Calculated properties

[Stillinger-Weber (force field)] wurtzite cadmium sulfide, (11-20) biaxial strain, ε = -1.2%: energy relative to the unstrained cell = 3.024 meV/atom, mean in-plane stress, positive in tension = -1.650 GPa
[GFN1-xTB (tight binding)] monoclinic Ga4Al2P5As (Cm), (001)-plane biaxial strain: +2%, cell clamped out of plane: energy relative to the unstrained cell = 8.329 meV/atom, mean in-plane stress, positive in tension = 2.872 GPa
[PET-OMat-S+D3(BJ) (machine-learned potential)] 1T-HfSe2 (P-3m1), -1.5% uniaxial strain along [11-20], other dimensions held (remark: without LO-TO splitting): highest zone-center phonon = 224 cm⁻¹
[PBE+D3(BJ)] orthorhombic GaB5N4P2 (Amm2), external pressure of 1.5 GPa: longest distance from P to its first shell of neighbours = 1.794 Å, change in volume = -4.023 %
[DFT-PBEsol] orthorhombic Ag2NiGeO4 (Pmm2): lattice constant a = 2.846 Å, lattice constant b = 3.763 Å, lattice constant c = 8.729 Å, density = 7.300 g/cm³, mean distance to the nearest neighbour = 2.011 Å, shortest distance from O to its first shell of neighbours = 1.849 Å
[SCAN] 4H-germanium carbide (P6_3mc), (0001) biaxial strain, ε = -1%: electron effective mass = 0.36 electron masses
[MS2] orthorhombic W2IrPt (Pmm2) (remark: doubtful: it includes the strain energy of another functional's geometry): formation energy = -0.29 eV per atom
[revPBE+D3(BJ)] CaHBr (P4/nmm), +2% biaxial strain in the (001) plane: lowest optical phonon at the zone centre (negative if imaginary) = 106.6 cm⁻¹
[DFT-PBEsol] AlGaAs2 (P-4m2), -0.8% biaxial strain in the (001) plane (remark: without LO-TO splitting): highest zone-center phonon = 390 cm⁻¹
[DFT-PBEsol] TaNb2N3 (Cm), +1.5% uniaxial strain along [010]: calculated band gap = 0.00 eV
[DFT-PBEsol] trigonal BeZn2S2Se (P3m1): hole mass (harmonic mean over directions) = 0.379 m_e, shear modulus (Hill average) = 37.01 GPa, Young's modulus (Hill average) = 95.77 GPa, elastic constant C11 = 128.8 GPa, elastic constant C12 = 51.36 GPa
[DFT-r2SCAN] Hf2SnGeO8 (Cmmm), +0.75% biaxial strain in the (010) plane: lattice constant a = 6.678 Å, lattice constant b = 6.688 Å, lattice constant c = 6.293 Å, density = 7.992 g/cm³, mean distance to the nearest neighbour = 1.985 Å, shortest distance from Hf to its first shell of neighbours = 2.069 Å
[DFT-PBEsol] hexagonal GdOs3Pb2 (P6/mmm), external pressure of 3 GPa: magnetic moment = 1.03 μB per atom
[DFT-PBE] SnGe3Si2N8 (Pm), +1% biaxial strain in the (010) plane: longest distance from Ge to its first shell of neighbours = 1.902 Å, strain normal to the (010) plane = -0.390 %
[DFT-PBEsol] hexagonal RuCu3 (P-6m2): formation energy = 0.18 eV per atom
[DFT-PBE] trigonal Cd4S2SeTe (P3m1) (remark: without LO-TO splitting): highest zone-center phonon = 271 cm⁻¹